DFT results

We ran r2SCAN with HSE06 band edges on N on S's site in CdGaAsS (R3m) (in the growth that favours it most) and found that its formation energy with the Fermi level at midgap is 1.78 eV. We ran r2SCAN on the YNiAl₃(100) surface (Pnma, orthorhombic) (Al termination above NiAl) and found that its workfunction is 4.38 eV.